First-principles data

Compound & Space group & Case & Method & Remark & Result \\
\hline
osmium & P6$_3$/mmc & Cr diffusion by exchange with a vacancy, substitutional on the Os site, paired with V_Os & PBEsol on r2SCAN geometries & not checked against measurements & migration barrier within the (001) plane 3.05 eV; upper bound on the barrier to 3D long-range migration, E$_m$ 3.07 eV; highest transition-state energy among the impurity hops, referenced to the ground-state impurity–vacancy complex 2.17 eV; E$_b$(solute–vacancy), with E$_b$ > 0 for attraction -0.04 eV \\
gas-phase abstraction Cu(hfac)(vtms) + OH → Cu(Si(CH2)(CH3)2(CHCH2))(hfac) + H2O & - & hfac: hexafluoroacetylacetonate, vtms: vinyltrimethylsilane, SiC5H12 & ωB97M-V//ωB97X-D3(BJ) & this method missed its lab check on activation energies & enthalpy barrier at 298 K with respect to the free reactants on the doublet potential energy surface -32.5 kJ/mol \\
interstitial O near the interface of amorphous HfO2 on amorphous In2O3 & - & 3.4 Å into the amorphous HfO2 from interface 2, bonded to 3 Hf + 1 O at charge 0, bonded to 3 Hf at charge -2 & HISS & one site in one model; its depth differs with its charge; the same calculation in HSE06 missed its lab check & effective electron correlation energy, U_eff, of the defect in charge state -1 -0.74 eV \\
ferroelectric orthorhombic hafnium dioxide & - & Si incorporated on the Hf sublattice neighboring N incorporated on the O sublattice, charge 0, spin 1/2, on the O site with 3 Hf at a mean 2.10 Å, about C1 symmetry, nucleus: O with 4 Hf at 2.11 to 2.27 Å, 2.88 Å from the atom with the most spin & r2SCAN on HSE06 geometries & this charge is never the stable one; the electron may be partly the host's own; in a test radical the isotropic part was over 25% off the all-electron value & isotropic ¹⁷O HFCC -7.40 MHz; axial component of the ¹⁷O hyperfine tensor, (A∥ − A$_{iso}$)/2 -3.14 MHz \\
bixbyite In2O3 & Ia-3 & Ag on In's site, charge -1, spin 1/2, on the In site with 6 O at a mean 2.19 Å, about C2 symmetry & DD-PBE0 on HSE06 geometries & - & total silver spin population 0.51 electrons; total indium spin population -0.01 electrons; total oxygen spin population 0.50 electrons \\
baddeleyite (zirconium oxide) & - & vacancy on the O sublattice neighboring Ta incorporated on the Zr sublattice, most favourable atomic arrangement for each defect charge & HSE06 & not checked against measurements & E$_f$(strained) − E$_f$(unstrained) for q = -1 at E$_F$ = E$_{VBM}$, hydrostatic ΔV/V$_0$ = -1.5% -73 meV; E$_f$(strained) − E$_f$(unstrained) for q = -1 at E$_F$ = E$_{VBM}$, hydrostatic ΔV/V$_0$ = +1.5% 85 meV; formation energy at -2% (001) biaxial strain relative to the unstrained crystal, charge state -1, Fermi level at the valence band maximum 62 meV; formation energy at +2% (001) biaxial strain relative to the unstrained crystal, charge state -1, Fermi level at the valence band maximum -79 meV; ΔE^f (q = -1, E$_F$ = E$_v$, σ ∥ [100], ε = -1%) 13 meV; ΔE^f (q = -1, E$_F$ = E$_v$, σ ∥ [100], ε = +1%) -15 meV \\
Si dangling bond with three N back-bonds and added OH near the Si$_3$N$_4$ interface on the polar faces of Al$_{0.25}$Ga$_{0.75}$N & - & 1.0 Å from the N-face Al$_{0.25}$Ga$_{0.75}$N (000$\bar{1}$) interface (interface 2) into the amorphous Si$_3$N$_4$ & r2SCAN & one site in one model; this method missed its lab check & O-H bond length, charge state 0 0.968 Å; harmonic O-H stretch frequency at charge 0 3618 1/cm; anharmonic O–H stretch-mode frequency at charge state 0 3376 1/cm; harmonic ω(O-D) at charge state 0 2634 1/cm; ν$_{anh}$(O-D), charge 0 2506 1/cm \\
HfO$_2$ film on the Si(001) substrate & - & O atom (bonded to 4 Hf at 2.04 to 2.41 Å; 2.6 Å from the defect's centre; 3.4 Å into the amorphous HfO2 from the interface) at an O vacancy (charge 0; 2.7 Å into the amorphous HfO2 from the interface) in a stack & HSE06 & one small model of the interface & ground-state intrinsic atomic orbital charge q$_{IAO}$ of O -0.77 e \\
the aqueous cleavage of the Si-Ge bond of SiH-Ge at a corner of a ten-atom cage cut from silicon and capped with H, as on a (111) face, with Si elsewhere (a cluster model of SiGe) by F⁻ & - & 3 further explicit waters, etchant at 1 mol/L, associative path & ωB97M-V/SMD//B3LYP-D4 & this method missed its lab check & reactant-complex free energy at 25 °C, referenced to the free reactants 31.0 kJ/mol; first transition-state free energy referenced to the reactants at infinite separation (silicon–fluorine bond formation, 25 °C) 53.3 kJ/mol; Gibbs energy change from the separated reactants to the first intermediate (adduct) at 25 °C 42.2 kJ/mol; relative free energy of the bond-cleaved second intermediate bearing a new group on its center (25 °C, sum of isolated reactants set to zero) 64.9 kJ/mol; Gibbs free energy change ΔG from the free reactants to the 3rd intermediate (bond broken, central atom bearing a new group) at 25 °C 76.0 kJ/mol; Gibbs free energy change at 25 °C from the separated reactants to transition state 4 (H-transfer step) 91.8 kJ/mol \\
reaction Ru(cymene)(chd)* → Ru(cyclo[C(CH(CH2)(CH3))CHCHC(CH3)CHCH])(chd)* + H* on Ru(10-15) precovered with 0.6 cymene per nm² & - & 1.69 nm² cell, chd: 1,3-cyclohexadiene, cymene: p-cymene & harmonic transition-state theory on r2SCAN+rVV10//rev-vdW-DF2 & the same calculation in rev-vdW-DF2 missed its lab check on clean surfaces' barriers; an adsorbate's ring lies on the surface, and has nearly left its metal; it may split as it lands; the search may have missed a lower arrangement of the layer; may be too fast, as any rise to the separated fragments isn't counted & log10 of the forward rate constant in s⁻¹ at 200 °C 7.2; log10 of the forward rate constant in s⁻¹ at 300 °C 8.2; log10 of the forward rate constant in s⁻¹ at 400 °C 8.9 \\
clean α-Al$_2$O$_3$(1$\bar{1}$02) surface & - & etch step CH2F2(g) → CH2F (on 1 Al and 1 O) + F (on 1 Al) (CH2F2 breaking its C-F bond), simulation cell of 1.22 nm² & r2SCAN+rVV10 & - & calculated energy gap E$_g$ of the thin slab with its surface states prior to the reaction 4.76 eV; calculated electronic band gap of the thin slab in the transition structure, with surface states included 3.01 eV; calculated gap between the highest occupied and lowest unoccupied levels of the thin slab with adsorbed products, including surface states 4.73 eV \\
InAlP$_2$ & P$\bar{4}$m2 & Ir incorporated on the Al sublattice & DD-RSH-CAM & - & nearest-neighbour distance d$_{NN}$ of Ir (neighbour: P), charge -1 2.31 Å; Ir displacement from the ideal lattice site, charge state -1 0.22 Å; nearest-neighbour distance d$_{NN}$ of Ir (neighbour: P), charge -2 2.31 Å; Ir displacement from the ideal lattice site, charge state -2 0.23 Å \\